PbZn$_{4}$SSe$_{4}$ (I-4m2, tetragonal); WC; calculated minimum direct band gap: 1.221 eV
TiPtS4 (P-3m1), on the lattice of SnPtS4; r2SCAN+rVV10; calculated energy band gap: 0.43 eV
ZrSnSe$_{4}$ (P2/m, monoclinic); rev-vdW-DF2; V/N: 25.9 Å^3/atom
Ti4AuHgC2 (P-6m2); MS-B86bl; formation enthalpy: -0.69 eV atom⁻¹